{"compound": "Sr₂AlNbO₆", "space_group": "Fm-3m", "method": "revPBE", "remark": "of the electrons alone, at long wavelengths", "refractive index (RI)": 2.14, "birefringence": 0.000}
{"compound": "monoclinic Nd₂Ti₂O₇", "space_group": "P2₁", "method": "DFT-PBE", "remark": "of the electrons alone, at long wavelengths", "refractive index (RI)": 2.33, "birefringence": 0.126}